Computed values

D022 WNi3 / LDA / electronic density of states near the Fermi level (within about 0.2 eV): 0.684 states/eV per atom / avg. Fermi velocity v_F: 3.136 10⁵ m/s
ScCu3 in P63/mmc, no. 194, same cell size and shape as ScRh3 / r²SCAN / electronic density of states near the Fermi level (within about 0.2 eV): 0.548 states/eV per atom
PtAg in Pm-3m, no. 221 / r²SCAN / electronic density of states near the Fermi level (within about 0.2 eV): 1.110 states/eV per atom / avg. Fermi velocity v_F: 3.378 10⁵ m/s
NiAuBi3 in P21/m, no. 11, +2.25% [010]/[001] shear strain / r²SCAN / electronic density of states near the Fermi level (within about 0.2 eV): 0.426 states/eV per atom / energy difference ΔE with respect to the unstrained lattice: 0.323 meV per atom / tangential stress: 0.214 GPa